Computed values

When a native fluorine interstitial in orthorhombic PtF₄ (Fdd2, #43) is calculated with r2SCAN with HSE06 band edges, the donor level (+/0) above E_v is 0.65 eV, the donor level (+/0) below E_c is 2.78 eV, the acceptor level (0/−) above E_v is 2.02 eV and the acceptor level (0/−) below E_c is 1.41 eV.